Computed values

Calculations on an arsenic interstitial defect in polar orthorhombic O2Zr with r2SCAN meta-GGA (remark: the guest may have taken a host atom's site; this charge state isn't settled) yield a nearest-neighbour distance dNN of As (neighbour: Zr), charge -5 of 2.49 Å.